According to r²SCAN, BaPdSn3 (I4mm, No. 107) has a bulk modulus of 61 GPa. At the r²SCAN level, AlHf3N2 (P6_3/mmc, No. 194) shows a bulk modulus of 193 GPa. At the r²SCAN level, Er5Si3 (P6_3/mcm, No. 193) shows a bulk modulus of 81 GPa. According to r²SCAN+rVV10, Sb3TeSe3 (I-43m) has a bulk modulus of 31 GPa. At the r²SCAN level, LuMoC2 (Pnma) shows a bulk modulus of 214 GPa. At the r²SCAN+rVV10 level, O7Si2Ti2 (C2/m, No. 12) shows a bulk modulus of 180 GPa. At the r²SCAN level, O2RbSc (R-3m, No. 166) shows a bulk modulus of 106 GPa. At the r²SCAN+rVV10 level, CsS2Sb (P2_1/c, No. 14) shows a bulk modulus of 21 GPa. At the r²SCAN+rVV10 level, K3LiO7P2 (C222_1, No. 20) shows a bulk modulus of 47 GPa. According to r²SCAN, HgSe3Zn2 (Imm2, No. 44) has a bulk modulus of 60 GPa. According to r²SCAN, Ag2Cu3 (I4/mmm, No. 139) has a bulk modulus of 130 GPa. According to r²SCAN, GeSn3 (P-4m2, No. 115) has a bulk modulus of 48 GPa.